DFT results

When a top Al atom (originally bonded to 3 F and 3 O) carrying 1 H (the surface has 1 F fewer) on fluorinated α-Al2O3(0001), with 10.2 F per nm² (in a rebuilt form of the surface, 1.37 nm² cell) is calculated with r²SCAN+rVV10 (remark: a state may be metastable; the surface has many rebuilt forms, and lower ones may exist), the outward displacement of the Al atom is 0.18 Å.